{"compound": "tetragonal SrTiO3", "space_group": "I4/mcm", "system": "(100) surface, 11.1 Å film", "method": "MACE-MPA-0 (machine-learned potential)", "surface energy per unit area [J m⁻²]": 0.88}